[HSE06@PBE] rhombohedral antimony trisulfide (R-3m, rhombohedral): calculated smallest direct gap = 0.558 eV; vs experimental value: Sb2S3 (Pnma): smallest direct gap = 1.72 eV (single crystal, direct, optical absorption)